r2SCAN gives CrPd4Cu3 [P4/mmm] a Pd–Cu nearest-neighbor distance of 2.59 Å and a Cr–Pd nearest-neighbor distance of 2.62 Å.

r2SCAN predicts that LiSr2La2RuO8 [Imm2] has a Ru–O nearest-neighbor distance of 1.90 Å, a Li–O nearest-neighbor distance of 1.94 Å, a La–O nearest-neighbor distance of 2.21 Å and a Sr–O nearest-neighbor distance of 2.36 Å.

r2SCAN gives SrRuGa3 [C2/m] a minimum Ga–Ga interatomic distance of 2.42 Å, a Ru–Ga nearest-neighbor distance of 2.43 Å and a Sr–Ga nearest-neighbor distance of 3.18 Å.

r2SCAN gives Ba2Mg6Al [C2/m] a Mg–Al nearest-neighbor distance of 2.84 Å, a minimum Mg–Mg interatomic distance of 2.97 Å and a Ba–Mg nearest-neighbor distance of 3.64 Å.